Computed values

r²SCAN predicts that a (11-20)-oriented slab of AlAg3 (about 9 Å thick, with Au for the outermost Ag) has a work function of 4.79 eV.